Computed values

r2SCAN+U predicts that FeMoF$_6$ in P4$_1$22 has a magnetic moment per atom of 0.25 μB per atom.

r2SCAN meta-GGA predicts that Ni$_7$B in P6$_3$/mmc (remark: the magnetic order is undecided) has a magnetic moment per atom of 0.00 μB per atom.

r2SCAN meta-GGA predicts that SrScRhS$_4$ in Pnma has a magnetic moment per atom of 0.00 μB per atom.

r2SCAN meta-GGA predicts that Cs6MgTl6Sn6 in R-3 has a magnetic moment per atom of 0.00 μB per atom.

r2SCAN+rVV10 predicts that Cs2Cu2Te7Se in P21 has a magnetic moment per atom of 0.00 μB per atom.

r2SCAN meta-GGA gives VCr$_3$Ni$_3$ in Cm (remark: the magnetic order is undecided) a magnetic moment per atom of 0.07 μB per atom.

r2SCAN meta-GGA predicts that Y5B2 in Cmmm (remark: the magnetic order is undecided) has a magnetic moment per atom of 0.40 μB per atom.

r2SCAN+rVV10 gives Mn$_2$Sc$_2$S$_5$ in P2/m a magnetic moment per atom of 0.00 μB per atom.